Computed values

* a-InGaZnO4 cooled at a rate of 3 × 10¹² K/s, O atom (neighbours Ga at 1.92 Å (which has 3 O), In at 2.22 Å (6 O), In at 2.24 Å (5 O), In at 2.24 Å (5 O); 2.85 Å from the defect) at an O vacancy holding one H (charge 0; as H on metal; the missing O was bonded to 3 Ga; nearest metals Ga at 1.7 Å, Ga at 1.9 Å, Ga at 2.2 Å, Ga at 3.0 Å and Zn at 3.4 Å): LAK on r²SCAN geometries (remark: a learned potential made the glass; this form is never the stable one in HSE06) Ns↑ − Ns↓ in the atom's PAW sphere 0.004 electrons, p component of the local spin magnetization in the PAW sphere 0.047 electrons